DFT (PBEsol) run on lateral C diffusion within the coincidence-lattice interface of Rh(111) on Ti-terminated TiN(111), 16:13 coincidence cell, rotation angle 13.9°, TiN strained by -0.4% and -0.4% (remark: the same calculation in r2SCAN missed its lab check; an idealized interface) finished: energy penalty for interstitial occupancy by C relative to its most stable state there = 0.00 eV